Q: What does HISS give for interstitial H near the interface of HfO2/SiO2 on Si0.5Ge0.5(001) strained to Si (3.0 Å into the amorphous SiO2 from interface 2, the first interface of SiO2 with HfO2, bonded to 1 O at charge +1, bonded to 1 Si at charge -1, Fermi level at the VBM of Si0.5Ge0.5, against H2 molecules) (remark: one site in one model; a lower state of another sort isn't counted; not checked against measurements)?
A: The ΔE_f, charge state +1 is 1.37 eV.

Task: estimate the HSE result for O at an interstitial site in amorphous In-Ga-Zn oxide (In:Ga:Zn = 1:3:2 at. ratio) (at a site where it rests at charge 0 as a peroxide ion, with O bonded to Ga at 1.88 Å, Zn at 2.08 Å, and O bonded to Ga at 1.84 Å, Fermi level at the conduction band minimum, against ½O2) (remark: a learned potential made the glass; not checked against measurements, and a related check on crystals missed; one site in one model).
Answer: ΔE_f (charge 0) 1.27 eV and ΔE_f (charge -2) -1.34 eV

Task: estimate the HISS result for a Si vacancy (V_Si) near the interface of SiO2 with the polar basal faces of 4H-SiC (3.8 Å into the 4H-SiC from interface 2, the C face, (000-1), of 4H-SiC against SiO2, at a site bonded to 4 C, Fermi level at the VBM of 4H-SiC, against Si) (remark: one site in one model; not checked against measurements).
Answer: ΔE_f, charge state -1 9.94 eV, ΔE_f, charge state -2 12.81 eV, ΔE_f, charge state -3 16.19 eV and ΔE_f, charge state -4 20.13 eV

Task: estimate the RPBE//rev-vdW-DF2 result for CCHCHO adsorbed on Ru(0001) (remark: the same calculation in rev-vdW-DF2 missed its lab check).
Answer: formation energy relative to CH4(g), H2O(g) and H2(g) 4.00 eV

Q: What does r2SCAN+rVV10//rev-vdW-DF2 give for Al(CH3)Cl adsorbed on Ni(111) (remark: the same calculation in rev-vdW-DF2 missed its lab check; some starts fell apart, so it may be short-lived)?
A: The formation energy referenced to solid Al and gas-phase CH4, HCl and H2 is -2.20 eV.

Q: What does r²SCAN give for self-trapped holes (a peroxide at charge +2) in amorphous In-Ga-Zn oxide (In:Ga:Zn = 4:2:3) (on atoms within a few Å of an O site at the top of the valence band, originally bonded to Zn at 1.93 Å, Zn at 2.02 Å, In at 2.06 Å, Fermi level at the conduction band minimum, against the perfect film) (remark: a learned potential made the glass; not checked against measurements, and a related check on crystals missed; a single hole may be bound too weakly; one site in one model)?
A: The ΔE_f (charge +1) is 1.15 eV.

Task: estimate the rev-vdW-DF2 result for Zr(N(CH3)2)2 adsorbed on Si-terminated ZrSi2(021) (axes c < a < b) (remark: this method missed its lab check).
Answer: formation energy referenced to solid Zr and gas-phase CH4, NH3 and H2 0.89 eV

Task: estimate the r²SCAN result for an interstitial O2 molecule in amorphous In-Ga-Zn oxide (In:Ga:Zn = 1:4:1) (at a site beside a void where it rests at charge 0 as a triplet O2 molecule, with O bonded to no metal, and O bonded to no metal, Fermi level at the conduction band minimum, against O2 gas) (remark: a learned potential made the glass; not checked against measurements, and a related check on crystals missed; without dispersion; one site in one model).
Answer: ΔE_f (charge 0) 0.90 eV, ΔE_f (charge -1) 0.21 eV and ΔE_f (charge -2) -0.07 eV

Q: What does RPBE//rev-vdW-DF2 give for the CHCHO adsorbate on Rh(111) (remark: the same calculation in rev-vdW-DF2 missed its lab check)?
A: The formation energy relative to CH4(g), H2O(g) and H2(g) is 3.18 eV.

Task: estimate the r2SCAN+rVV10//rev-vdW-DF2 result for Al(N(CH3)2)Cp adsorbed on Al-terminated γ-TiAl(110) (remark: the same calculation in rev-vdW-DF2 missed its lab check; the slab's lower magnetic state isn't used).
Answer: formation energy referenced to solid Al and gas-phase CH4, NH3 and H2 6.20 eV

Q: What does HSE06 (relaxed in HSE06) give for an O vacancy holding one H in amorphous In-Zn oxide (In:Zn = 1:5) (mean over sites, Fermi level at the conduction band minimum, against ½O2 and ½H2) (remark: a learned potential made the glass; not checked against measurements)?
A: The ΔE_f (charge +1) is 2.83 eV.

Q: What does rev-vdW-DF2 give for adsorbed C2H5 on Si-terminated NiSi2(111) (remark: this method missed its lab check)?
A: The formation energy referenced to gas-phase CH4 and H2 is 0.37 eV.